Simulation summary

We ran Boltzmann equation in r2SCAN+U, with Pt's mass set to 51 on PtVO4 (#109) (temperature: 300, mass of: Pt, mass: 51.0) (remark: without scattering by spins) and found that its κ_l,avg (300 K, BTE, r2SCAN+U, mass of one element modified) is 24.87 W/m-K, its lattice thermal conductivity along the most conductive direction at room temperature from the Boltzmann transport equation (r2SCAN+U, atomic mass of one element changed) is 32.97 W/m-K, its r2SCAN+U BTE phonon thermal conductivity κ_ph in the direction of poorest heat conduction at room temperature, with one element's atomic mass changed is 20.83 W/m-K, its max/min anisotropy of κ_lat at room temperature from the r2SCAN+U phonon BTE with mass substitution on one element is 1.58, its isotopically pure κ_lat at room temperature (orientational average, phonon BTE, r²SCAN+U, mass substitution on one element) is 24.91 W/m-K and its a-axis lattice thermal conductivity at room temperature (BTE, r2SCAN+U, atomic mass of one element modified) is 20.83 W/m-K. We ran Boltzmann equation in r2SCAN+U, with Ca's mass set to 24.3 on CaNb4VO12 (#1) (temperature: 300, mass of: Ca, mass: 24.3) (remark: without scattering by spins) and found that its κ_l,avg (300 K, BTE, r2SCAN+U, mass of one element modified) is 3.61 W/m-K, its lattice thermal conductivity along the most conductive direction at room temperature from the Boltzmann transport equation (r2SCAN+U, atomic mass of one element changed) is 4.29 W/m-K, its r2SCAN+U BTE phonon thermal conductivity κ_ph in the direction of poorest heat conduction at room temperature, with one element's atomic mass changed is 2.84 W/m-K, its max/min anisotropy of κ_lat at room temperature from the r2SCAN+U phonon BTE with mass substitution on one element is 1.51, its isotopically pure κ_lat at room temperature (orientational average, phonon BTE, r²SCAN+U, mass substitution on one element) is 3.61 W/m-K and its a-axis lattice thermal conductivity at room temperature (BTE, r2SCAN+U, atomic mass of one element modified) is 4.18 W/m-K. We ran Boltzmann equation in r2SCAN+U, with Mg's mass set to 40.1 on Mg2VO3 (#164) (temperature: 300, mass of: Mg, mass: 40.1) (remark: without scattering by spins) and found that its κ_l,avg (300 K, BTE, r2SCAN+U, mass of one element modified) is 26.29 W/m-K, its lattice thermal conductivity along the most conductive direction at room temperature from the Boltzmann transport equation (r2SCAN+U, atomic mass of one element changed) is 28.23 W/m-K, its r2SCAN+U BTE phonon thermal conductivity κ_ph in the direction of poorest heat conduction at room temperature, with one element's atomic mass changed is 25.31 W/m-K, its max/min anisotropy of κ_lat at room temperature from the r2SCAN+U phonon BTE with mass substitution on one element is 1.12, its isotopically pure κ_lat at room temperature (orientational average, phonon BTE, r²SCAN+U, mass substitution on one element) is 27.69 W/m-K and its a-axis lattice thermal conductivity at room temperature (BTE, r2SCAN+U, atomic mass of one element modified) is 25.31 W/m-K. We ran Boltzmann equation in r2SCAN+U, with V's mass set to 24.3 on Mg4VO5 (#12) (temperature: 300, mass of: V, mass: 24.3) (remark: without scattering by spins) and found that its κ_l,avg (300 K, BTE, r2SCAN+U, mass of one element modified) is 34.46 W/m-K, its lattice thermal conductivity along the most conductive direction at room temperature from the Boltzmann transport equation (r2SCAN+U, atomic mass of one element changed) is 39.78 W/m-K, its r2SCAN+U BTE phonon thermal conductivity κ_ph in the direction of poorest heat conduction at room temperature, with one element's atomic mass changed is 28.48 W/m-K, its max/min anisotropy of κ_lat at room temperature from the r2SCAN+U phonon BTE with mass substitution on one element is 1.40, its isotopically pure κ_lat at room temperature (orientational average, phonon BTE, r²SCAN+U, mass substitution on one element) is 37.57 W/m-K and its a-axis lattice thermal conductivity at room temperature (BTE, r2SCAN+U, atomic mass of one element modified) is 34.25 W/m-K. When Mn2TiO4 (P4322) (temperature: 300, grain: 50, mass of: Mn, mass: 24.0) is calculated with Boltzmann equation in r2SCAN+U, with Mn's mass set to 24 (remark: without scattering by spins), the κ_l,avg (300 K, BTE, r2SCAN+U, mass of one element modified) is 7.74 W/m-K, the lattice thermal conductivity along the most conductive direction at room temperature from the Boltzmann transport equation (r2SCAN+U, atomic mass of one element changed) is 8.06 W/m-K, the r2SCAN+U BTE phonon thermal conductivity κ_ph in the direction of poorest heat conduction at room temperature, with one element's atomic mass changed is 7.57 W/m-K, the max/min anisotropy of κ_lat at room temperature from the r2SCAN+U phonon BTE with mass substitution on one element is 1.06, the isotopically pure κ_lat at room temperature (orientational average, phonon BTE, r²SCAN+U, mass substitution on one element) is 7.75 W/m-K and the a-axis lattice thermal conductivity at room temperature (BTE, r2SCAN+U, atomic mass of one element modified) is 7.57 W/m-K. We ran Boltzmann equation in r2SCAN+U, with Nb's mass set to 180.9 on CrNbO4 (#12) (temperature: 300, mass of: Nb, mass: 180.9) (remark: without scattering by spins) and found that its κ_l,avg (300 K, BTE, r2SCAN+U, mass of one element modified) is 20.48 W/m-K, its lattice thermal conductivity along the most conductive direction at room temperature from the Boltzmann transport equation (r2SCAN+U, atomic mass of one element changed) is 29.13 W/m-K, its r2SCAN+U BTE phonon thermal conductivity κ_ph in the direction of poorest heat conduction at room temperature, with one element's atomic mass changed is 15.32 W/m-K, its max/min anisotropy of κ_lat at room temperature from the r2SCAN+U phonon BTE with mass substitution on one element is 1.90, its isotopically pure κ_lat at room temperature (orientational average, phonon BTE, r²SCAN+U, mass substitution on one element) is 20.51 W/m-K and its a-axis lattice thermal conductivity at room temperature (BTE, r2SCAN+U, atomic mass of one element modified) is 16.15 W/m-K. We ran Boltzmann equation in r2SCAN+U, with Ga's mass set to 52 on GaSbO4 (Cmmm) (temperature: 300, grain: 20, mass of: Ga, mass: 52.0) and found that its κ_l,avg (300 K, BTE, r2SCAN+U, mass of one element modified) is 34.49 W/m-K, its lattice thermal conductivity along the most conductive direction at room temperature from the Boltzmann transport equation (r2SCAN+U, atomic mass of one element changed) is 47.83 W/m-K, its r2SCAN+U BTE phonon thermal conductivity κ_ph in the direction of poorest heat conduction at room temperature, with one element's atomic mass changed is 18.89 W/m-K, its max/min anisotropy of κ_lat at room temperature from the r2SCAN+U phonon BTE with mass substitution on one element is 2.53, its isotopically pure κ_lat at room temperature (orientational average, phonon BTE, r²SCAN+U, mass substitution on one element) is 34.88 W/m-K and its average phonon linewidth-to-frequency ratio at room temperature from the r2SCAN+U Boltzmann transport equation with the mass of one element modified is 0.93 %. We ran Boltzmann equation in r2SCAN+U, with Ba's mass set to 87.6 on double perovskite Ba2NiMoO6 (temperature: 300, mass of: Ba, mass: 87.6) (remark: without scattering by spins) and found that its κ_l,avg (300 K, BTE, r2SCAN+U, mass of one element modified) is 7.66 W/m-K, its lattice thermal conductivity along the most conductive direction at room temperature from the Boltzmann transport equation (r2SCAN+U, atomic mass of one element changed) is 7.66 W/m-K, its r2SCAN+U BTE phonon thermal conductivity κ_ph in the direction of poorest heat conduction at room temperature, with one element's atomic mass changed is 7.66 W/m-K, its max/min anisotropy of κ_lat at room temperature from the r2SCAN+U phonon BTE with mass substitution on one element is 1.00, its isotopically pure κ_lat at room temperature (orientational average, phonon BTE, r²SCAN+U, mass substitution on one element) is 7.81 W/m-K and its a-axis lattice thermal conductivity at room temperature (BTE, r2SCAN+U, atomic mass of one element modified) is 7.66 W/m-K.